DFT results

Sr2InSbS5 (Cmc21) was studied in r²SCAN+rVV10, where its energy above the hull (EAH) equals 14 meV per atom, its cohesive energy of the solid equals 4.17 eV/atom, its crystal density equals 4.30 g/cm3 and its formation energy per atom including spin-orbit coupling equals -1.419 eV/atom. Within r²SCAN, CuInGa (P4/nmm) is found to have a Cu 3d PDOS at EF (states/eV/Cu atom) of 0.082, an In 5s PDOS at EF (states/eV/In atom) of 0.070, an In 5p PDOS at EF (states/eV/In atom) of 0.30, a Ga 4s PDOS at EF (states/eV/Ga atom) of 0.089 and a Ga 4p PDOS at EF (states/eV/Ga atom) of 0.30. Ta3Al2N (tantalum aluminum nitride) (P4132) was studied in r²SCAN, where its mean Bader basin volume V_Bader of Ta equals 16.6 Å3, its mean Bader basin volume V_Bader of Al equals 13.1 Å3 and its mean Bader basin volume V_Bader of N equals 10.0 Å3. Within r²SCAN, intermetallic Sc2CuIn (P4/mmm) is found to have a Sc 3d orbital occupancy per atom of 1.9, a centroid of the occupied Sc 3d PDOS (EF = 0) of -1.86 eV, a Cu 3d orbital occupancy per atom of 9.7, a centroid of the occupied Cu 3d PDOS (EF = 0) of -3.38 eV, an In 5s orbital occupancy per atom of 1.2 and a centroid of the occupied In 5s PDOS (EF = 0) of -5.99 eV.